Calculations on a Ga atom (with a share of the trapped electrons; neighbours O at 1.86, 1.89 and 1.96 Å; nearest metal Ga at 2.49 Å; 1.52 Å from the defect) at an O vacancy (charge 0; the missing O was bonded to 3 Ga; nearest metals Ga at 1.5 Å, Ga at 1.7 Å, Ga at 2.4 Å, Ga at 3.1 Å and Ga at 3.4 Å) in amorphous gallium zinc oxide with an atomic Ga:Zn ratio of 5:1 with HSE06 on r²SCAN geometries (remark: such values missed their lab check; a learned potential made the glass) yield a ⁷¹Ga quadrupolar coupling constant C_Q of 11.6 MHz and an electric field gradient asymmetry parameter of 0.30.
With LAK on r²SCAN geometries, we obtain for a Ga atom (bonded to 5 O; 3.16 Å from the defect) at interstitial H (charge -1; as H on metal; nearest metals Ga at 1.9 Å, In at 1.9 Å, Ga at 3.0 Å, Ga at 3.2 Å and Ga at 3.5 Å) in amorphous indium gallium oxide with an atomic In:Ga ratio of 1:5 (remark: such values missed their lab check; a learned potential made the glass; usually not the lowest form at this charge) a ⁷¹Ga quadrupolar coupling constant C_Q of 14.8 MHz.
With r²SCAN, we obtain for a Ga atom (bonded to 4 O; 2.85 Å from the defect) at interstitial H (charge +1; as a hydroxyl; nearest metals Ga at 2.4 Å, In at 2.8 Å, Ga at 2.8 Å, Ga at 3.0 Å and In at 3.1 Å) in amorphous phase of In-Ga-Zn-O with 1:4:1 cation stoichiometry (remark: such values missed their lab check; a learned potential made the glass; the sign means little, as η is near 1) a ⁷¹Ga quadrupolar coupling constant C_Q of 9.2 MHz and an electric field gradient asymmetry parameter of 0.93.
With HSE06 on r²SCAN geometries, we obtain for a Ga atom (bonded to 5 O; 3.83 Å from the defect) at interstitial H (charge -1; as H on metal; nearest metals Ga at 1.6 Å, Ga at 2.8 Å, Ga at 2.9 Å, Ga at 3.0 Å and Ga at 3.2 Å) in Ga2O3 in the amorphous phase (remark: such values missed their lab check; a learned potential made the glass; usually not the lowest form at this charge) a ⁷¹Ga quadrupolar coupling constant C_Q of 22.0 MHz.
Calculations on a Ga atom (with a share of the trapped electrons; neighbours O at 1.86, 1.91 and 2.28 Å; H at 1.79 Å; nearest metal Ga at 2.47 Å; 1.38 Å from the defect) at an O vacancy holding one H (charge -1; as H on metal; the missing O was bonded to 2 Ga; nearest metals Ga at 1.4 Å, Ga at 1.7 Å, Ga at 2.6 Å, In at 2.9 Å and In at 3.5 Å) in amorphous indium gallium oxide with an atomic In:Ga ratio of 1:2 with LAK on r²SCAN geometries (remark: such values missed their lab check; a learned potential made the glass; metals trap two of the electrons, and in HSE06 such forms are almost never as stable as charge +1) yield a ⁷¹Ga quadrupolar coupling constant C_Q of -25.0 MHz and an electric field gradient asymmetry parameter of 0.84.
With r²SCAN, we obtain for a Ga atom (neighbours O at 1.83, 1.83 and 1.86 Å; H at 1.63 Å; nearest metal Zn at 3.07 Å; 1.63 Å from the defect) at interstitial H (charge -1; as H on metal; nearest metals Ga at 1.6 Å, Zn at 1.8 Å, Ga at 3.0 Å, Ga at 3.1 Å and Ga at 3.2 Å) in amorphous gallium zinc oxide with an atomic Ga:Zn ratio of 2:1 (remark: such values missed their lab check; a learned potential made the glass; usually not the lowest form at this charge; includes a lasting rearrangement of the glass) a ⁷¹Ga quadrupolar coupling constant C_Q of 10.8 MHz and an electric field gradient asymmetry parameter of 0.79.